{"compound": "UAsTe", "space_group": "P4/nmm", "system": "(100) surface, 10.2 Å film", "method": "LDA", "near-Fermi-level density of states (DOS, window half-width ≈ 0.2 eV) [states/eV per atom]": 2.612, "spin polarization near the Fermi level [%]": 92.26, "largest local spin magnetic moment μ_spin [μ_B]": 1.724}
{"compound": "Te", "space_group": "P3121", "system": "(0001) surface, 9.9 Å film", "method": "LDA", "surface formation energy [J m-2]": 0.57}